Formula	Case	Method	Remark	Log10 of the rate constant of crossing the barrier in s⁻¹ (from the adsorbed state, 25 °C)	Log10 of the rate constant of crossing the barrier in s⁻¹ (from the adsorbed state, 250 °C)
α-cristobalite SiO$_{2}$ cut along the (101) plane and hydroxylated to 4.9 Q³ Si–OH groups per nm²	etch step (*NH)(*O)2SiF + HF(g) + HF(g) → (*NH)(*O)SiF2 + *OH + HF(g) (HF breaking the Si-O back bond, with a second HF as the proton's relay; NH in place of one of the site's O neighbours), 1.63 nm² supercell	transition-state theory on r2SCAN+rVV10	this method missed its lab check on barriers; a higher saddle may lie on the way	-12.8	-2.3